DFT results

1. NbSiC2, (11-20)-oriented film, t ≈ 8 Å, outermost Nb atoms replaced with W: optB88-vdW calculated bandgap energy 0.0 eV
2. ZrPtSi2(010) surface [Pmn21, no. 31], 11.5 Å thick layer: optB86b-vdW work function φ 3.9 eV
3. InGaZnO4(11-20) surface [R3m, no. 160], 6.7 Å thick layer: GGA-PBE VBM depth below vacuum 6.3 eV
4. CdO [F-43m], (110) surface, 7.3 Å film: RPBE+D3 VBM depth below vacuum 5.6 eV
5. ordered Ge0.25Si0.75O2 [C2/m, no. 12]: SevenNet-l3i5 (machine-learned potential) atomic volume 8 Å³/atom
6. ordered ZnGa0.5Al1.5O4 [R-3m, no. 166], copper-for-zinc substitution, 1 out of 4: GGA-PBE net magnetic moment of the simulation cell (spin only) 0.998 Bohr magnetons, maximum local spin moment 0.619 Bohr magnetons
7. AlAs [Cmc21, no. 36]: r²SCAN calculated bandgap energy 2.1 eV [lab value: AlAs (F-43m): band gap = 2.16 eV (approximate)]
8. NiAl4(110) surface [I4/m, no. 87], 13.0 Å thick layer: GGA-PBE electronic density of states near the Fermi level (within about 0.2 eV) 0.443 states/eV per atom
9. NaPt2Se3 [P63mc, no. 186], antimony-for-selenium substitution (site 2 of 2), 1 out of 12: GGA-PBEsol lattice parameter along the a axis 7.478 angstrom, unit-cell parameter c 11.20 angstrom, average distance from the dopant site to its 3 nearest neighbors 2.582 angstrom, change in average atomic volume 0.812 %
10. ordered Mg0.5Zn0.5O(010) surface [Cm, no. 8], 5.0 Å thick layer: HSE06@PBE electron affinity (EA) 3.3 eV
11. TiAl(10-10) surface [P-3m1, no. 164], 7.7 Å thick layer: GGA-PBEsol electronic density of states near the Fermi level (within about 0.2 eV) 1.107 states/eV per atom
12. YSc2N3(010) surface [Immm, no. 71], 6.9 Å thick layer: GGA-PBEsol (remark: doubtful: the gap is so narrow that the bands may be crossed or inverted) calculated bandgap energy 0.1 eV
13. Si4GeC3 [P-43m, no. 215]: PBE+D3(BJ) (remark: doubtful) electronic density of states near the Fermi level (within about 0.4 eV) 0.108 states/eV per atom
14. NbNiAl2(100) surface [I-4m2, no. 119], 9.4 Å thick layer: GGA-PBE (remark: doubtful: it includes the strain energy of another functional's geometry) γ_surf 1.8 J/m²
15. ordered InTe0.5Se0.5 [Cm, no. 8], 2D sheet, 1 layer thick: PBE+D3(BJ) mean nearest-neighbour (NN) spacing 2.726 angstrom, distance between the outermost atomic planes 5.742 angstrom, lattice parameter along the a axis 4.183 angstrom, unit-cell parameter b 21.60 angstrom
16. ordered Na0.5Li0.5NbBr6 [Pc, no. 7], 2D sheet, 2-layer slab: PBE+D3(BJ) (remark: doubtful) electron affinity (EA) 5.2 eV